Simulation summary

With DFT-PBEsol, we obtain for MgNaHBr2 in Pmmm, orthorhombic (0.5 GPa) a mean atomic volume of 20.5 Å³/atom.
Calculations on Al6PAs3Sb2 in Pmm2, orthorhombic with PET-MAD-S 1.6+D3(BJ) (machine-learned potential) (remark: without LO-TO splitting) yield an ω_max(Γ) of 427 1/cm.